First-principles data

PET-OMat-S (machine-learned potential) predicts that GaSc5N6 (P-6m2, #187) (+1.5% uniaxial deformation along [0001]) has a strain energy of 2.118 meV per atom and a uniaxial stress (tension positive) of 3.347 GPa. PET-OMAD-S (machine-learned potential) predicts that zincblende cadmium telluride (F-43m, #216) (-1% (110) biaxial strain) has a strain energy of 1.348 meV per atom and an average in-plane stress (tensile positive) of -0.638 GPa. PET-OMat-S (machine-learned potential) predicts that V3Se4 (C2/m, #12) (+2% (001) biaxial strain) has a strain energy of 5.044 meV per atom and an average in-plane stress (tensile positive) of 2.147 GPa. PET-OMat-S (machine-learned potential) predicts that SnSi7C4Ge4 (P3m1, #156) (+1.6% (0001) biaxial strain) has a strain energy of 4.572 meV per atom and an average in-plane stress (tensile positive) of 2.807 GPa.